- pristine TiN(100), reaction [C6H5N]H* + MoO2(acac)2 → [C6H5N]MoO2(acac)* + Hacac (MoO2(acac)2 = bis(acetylacetonato)dioxomolybdenum) at a full inhibitor layer of aniline (bound by aniline → C6H6N* + ½ H2; 4.5 per nm²), less one molecule per cell,, in-plane cell area 1.78 nm², pressure of the gas 10 Pa: transition-state theory on rev-vdW-DF2//r²SCAN+rVV10 (remark: not checked against measurements; from a constrained structure, not a true saddle; its electronic state is in doubt; the top may be a constrained point on the way into the layer; with estimated vibrations) log10(net TOF / s⁻¹) at 150 °C, without competing reactions -2.4, log10(net TOF / s⁻¹) at 250 °C, without competing reactions -2.5, log10(net TOF / s⁻¹) at 350 °C, without competing reactions -2.7
- bare Ru(0001), reaction Ru(tmm)(CO)3 → C7H5O3Ru* + H* (by C-H scission; Ru(tmm)(CO)3 = tricarbonyl(trimethylenemethane)ruthenium) at a full inhibitor layer of 1,3-diisopropylimidazol-2-ylidene (bound by IiPr → C9H15N2* + ½ H2; 1.9 per nm²), less one molecule per cell,, 1.57 nm² cell: r²SCAN+rVV10 (remark: other bonds change too) net Bader charge of the reacting Ru atom at the TS 0.09 e, net Bader charge of the reacting C atom at the TS -0.36 e, net Bader charge of the reacting H atom at the TS -0.05 e
- a-SiO₂ (4.1 OH/nm²), reaction C8H18O3P* + H2O → OctPO3H2 + OH* at a full inhibitor layer of octylphosphonic acid (bound by OctPO3H2 + OH* → PC8H18O3* + H2O; 4.1 per nm²), 1.45 nm² supercell: r²SCAN+rVV10 (remark: this method missed its lab check on layers' densities and losses; one patch of a glass that a learned potential made; the reference surface relaxed to a lower form; the slab has a lower form) reaction energy to the adsorbed products, relative to the separated reactants -0.35 eV, reaction energy from the separated reactants to the separated products 1.17 eV, byproduct desorption energy, E_des 1.52 eV
- bare (111) face of copper, bis(hexafluoroacetylacetonato)copper adsorbed on a full inhibitor layer of aniline (bound by aniline → C6H6N* + ½ H2; 5.4 per nm²), 1.48 nm² supercell: transition-state theory on r²SCAN+rVV10 (remark: not checked against measurements; crowded by its periodic images; with estimated vibrations) Arrhenius activation energy of molecular desorption at 250 °C 0.92 eV, log10(ν_des / s⁻¹) for desorption of the intact molecule at 250 °C 18.8, log10(k_des/s⁻¹) for molecular desorption at 150 °C 7.8, log10(k_des/s⁻¹) for molecular desorption at 250 °C 9.9, log10(k_des/s⁻¹) for molecular desorption at 350 °C 11.3
- a-HfO₂ (6.7 OH/nm²), (cyclopentadienyl)tris(dimethylamido)zirconium adsorbed on a full inhibitor layer of butanethiol (bound by BuSH + OH* → C4H9S* + H2O; 3.3 per nm²), less one molecule per cell,, 1.19 nm² supercell: HSE06-D3(BJ)//r²SCAN+rVV10 (remark: not checked against measurements; one patch of a glass that a learned potential made) molecular adsorption energy, E(surface + molecule) − E(surface) − E(molecule) -1.07 eV
- bare (110) face of tungsten, reaction Hf(MeCp)2Me2 → C14H19Hf* + H* (by C-H scission; Hf(MeCp)2Me2 = dimethylbis(methylcyclopentadienyl)hafnium) at a full inhibitor layer of acetic acid (bound by AcOH → C2H3O2* + ½ H2; 7.4 per nm²), less one molecule per cell,, in-plane cell area 1.48 nm², pressure of the gas 10 Pa: transition-state theory on r²SCAN+rVV10 (remark: not checked against measurements; with estimated vibrations) log10 of the fraction of impinging molecules that react at 250 °C -25.3
- amorphous Al2O3 with 7.2 OH per nm², reaction O-H* + Ru(EtCp)(dmpd) → O-Ru(dmpd)* + EtCpH (Ru(EtCp)(dmpd) = (2,4-dimethylpentadienyl)(ethylcyclopentadienyl)ruthenium), 1.11 nm² cell, gas at 10 Pa: transition-state theory on ωB97M-V//r²SCAN+rVV10 (remark: r2SCAN+rVV10 missed its lab check on sticking probabilities; crowded by its periodic images; one patch of a glass that a learned potential made; the slab has a lower form) log10(net TOF / s⁻¹) at 150 °C, without competing reactions -17.2, log10(net TOF / s⁻¹) at 250 °C, without competing reactions -12.6, log10(net TOF / s⁻¹) at 350 °C, without competing reactions -10.0, log10(net TOF / s⁻¹) at 450 °C, without competing reactions -8.3